Calculated properties

- hydroxylated (1̄11) surface of monoclinic ZrO₂ with 4.5 bridging OH groups per nm², surface Zr atom (bonded to 6 O, and to Cl of the adsorbate; 1.6 Å below the adsorbate-free surface's top heavy atom) beside the adsorbed product of the step O-H* + SiH2Cl2 → O-SiH2Cl* + HCl, coverage = 0.75/nm2: r2SCAN+rVV10 (remark: the product may have lower forms) shortest Zr-O bond distance 2.04 Å, max. Zr-O bond distance 2.29 Å, surface–adsorbate Zr–Cl bond length 2.69 Å